r2SCAN + one-dimensional multiphonon theory with HSE06 coupling run on monoclinic HfO2 in P21/c, W on Hf's site next to a vacancy of O, on the O site with 4 Hf neighbours at a mean 2.20 Å, net spin 1 μB at charge +1 and 2 μB at charge 0 (remark: other routes probably dominate; such values missed their lab check badly, and real capture can be far faster) finished: electron capture cross section by direct multiphonon emission at 300 K for the defect in charge state +1 = 1.3e-16 cm²
r2SCAN-D4/SMD//B3LYP-D4 run on the aqueous cleavage of the Si-O bond of Si(OH)3-OSiH3 (a cluster model of SiO2) by OH⁻, 6 further explicit waters, etchant at 1 mol/L, associative path (remark: this method missed its lab check) finished: activation free energy at 25 °C (largest rise from the reactants or any earlier minimum) = 56.2 kJ mol⁻¹, decadic logarithm of the Eyring–Polanyi rate per bond in s⁻¹ at 25 °C with etchant at 1 mol dm⁻³ = 3.0
PBEsol on r2SCAN geometries run on Zn substituting for Ta in amorphous TaB2, average over sites (remark: not checked against measurements; a learned potential made the glass) finished: E_sub (vs. bulk Zn and bulk Ta) = 2.44 eV
DD-RSH-CAM run on WO3 in #14, interstitial Mn atom (Mn(i)) (remark: a lower state may be missing; a further charge may be stable; this method missed its lab check) finished: most positive stable charge state = 7 e, lower limit of the stable charge states = 0.00 e
HISS run on 4H-SiC, defect pair of a C vacancy defect and N at the C position (Vac(C)–N(C)), h and k C sites, moment 0 μB for q = +3 and 1 μB for q = +2, metastable structure for q = +2 (remark: the pair isn't bound at some charges; such values missed their lab check) finished: classical (Franck-Condon) emission energy for radiative electron capture at charge +3 = 1.54 eV, vertical photoionisation energy for electron release from charge state +2 = 2.84 eV, vertical optical emission energy, defect to valence band, charge +2 before capture = 0.84 eV, optical ionization energy (vertical) for hole detrapping from charge +3 = 2.14 eV
r2SCAN ΔSCF on r2SCAN+rVV10 geometries run on adsorbate-free (111) surface of CoSi2 with Si/Co/Si as its top three atomic layers, I atom (bonded to Co and Si of the surface) of reacted HfI4 (split into HfI3 (on Co and Si) and I (on Co and Si)), θ = 0.91 nm⁻² (remark: its lab check passed, but had no case like this; other products may be lower) finished: BE(I 3d5/2) relative to the Fermi edge with single-line experimental calibration = 619.27 eV
DFT (r2SCAN) run on B3 AlAs, diffusion of interstitial Mg, path: the lowest for long-range travel, charge +2 (remark: not checked against measurements) finished: migration energy barrier = 1.07 eV, volume of migration, defined as +∂Em/∂p = 3.2 Å³, strain derivative of the migration barrier for biaxial strain in the (001) plane (tensile positive) = -16 meV/%, lower limit over orientations of the slope of hopping barrier versus tensile strain, uniaxial loading along [110] = -25 meV/%, upper limit over orientations of the slope of hopping barrier versus tensile strain, uniaxial loading along [110] = 9 meV/%
DFT (r2SCAN) run on monoclinic ZrO2, Au at the Zr position (Au(Zr)), total magnetization (μB): 1 for q = -2, 0 for q = -3, metastable minimum for q = -3 (remark: such values missed their lab check) finished: E(q = -2, Req of q = -3) − E(q = -2, Req of q = -2) = 1.39 eV, Huang–Rhys factor on the q = -2 potential energy surface, starting from the q = -3 structure = 55, ħω_eff, charge state q = -2, along the -2/-3 configuration coordinate = 22 meV, E(q = -3, Req of q = -2) − E(q = -3, Req of q = -3) = 1.14 eV, Huang–Rhys factor on the q = -3 potential energy surface, starting from the q = -2 structure = 47, ħω_eff, charge state q = -3, along the -2/-3 configuration coordinate = 20 meV